DFT results

DFT-PBEsol run on Sc2Co3In (space group P63/mmc) finished: density of states within about 0.4 eV of the Fermi level = 1.073 states/eV per atom, spin polarisation near the Fermi level = -37.42 %, shear modulus (Hill average) = 35.77 GPa, Young's modulus (Hill average) = 98.00 GPa, elastic constant C11 = 209.5 GPa, elastic constant C12 = 95.07 GPa
OFR2 run on orthorhombic FeRuN₄ (space group P2₁2₁2, no. 18) finished: density of states within about 0.4 eV of the Fermi level = 0.687 states/eV per atom
mTASK run on HfVNi4 (space group Pmmn) finished: density of states within about 0.4 eV of the Fermi level = 0.607 states/eV per atom
DFT-r2SCAN run on tetragonal MnIr₄CuGe₂ (space group P4/mmm, no. 123) (remark: not the ground state) finished: density of states within about 0.4 eV of the Fermi level = 0.311 states/eV per atom, largest spin moment on one atom = 3.881 μB
optB88-vdW run on Sc3Hf2TaPt6 (space group Cmmm) finished: density of states within about 0.4 eV of the Fermi level = 0.828 states/eV per atom
DFT-r2SCAN run on tetragonal MnAlSn (space group P4/nmm, no. 129), UUDD spin arrangement finished: density of states within about 0.4 eV of the Fermi level = 0.472 states/eV per atom, largest spin moment on one atom = 3.343 μB
rVV10 run on monoclinic HfZrVS₆ (space group Cm, no. 8), FM finished: density of states within about 0.4 eV of the Fermi level = 0.415 states/eV per atom, spin polarisation near the Fermi level = 81.08 %, largest spin moment on one atom = 1.063 μB, shear modulus (Hill average) = 23.74 GPa, Young's modulus (Hill average) = 59.28 GPa, Poisson's ratio (Hill average) = 0.249
WC run on lacunar spinel V₄GaS₈ (space group F4̄3m, no. 216) finished: density of states within about 0.4 eV of the Fermi level = 0.661 states/eV per atom
DFT (LDA) run on TiNbO4 (space group C2/m) (remark: doubtful: the average over energy may be far from the value at the Fermi level itself, and can even change the other way) finished: density of states within about 0.4 eV of the Fermi level = 0.520 states/eV per atom
DFT-PBEsol run on monoclinic Sc₄ZrO (space group C2/c, no. 15) finished: density of states within about 0.4 eV of the Fermi level = 1.134 states/eV per atom
DFT-PBEsol run on CuInCr4Se8 (space group F-43m), spins parallel finished: density of states within about 0.4 eV of the Fermi level = 0.260 states/eV per atom, spin polarisation near the Fermi level = 74.25 %, largest spin moment on one atom = 2.920 μB
r2SCAN+D3(BJ) run on rhombohedral As₈Te₃ (space group R3̄m, no. 166), under an applied pressure of 0.5 GPa (remark: doubtful: the k-mesh, or the interpolation on it, may be too coarse) finished: density of states within about 0.4 eV of the Fermi level = 0.191 states/eV per atom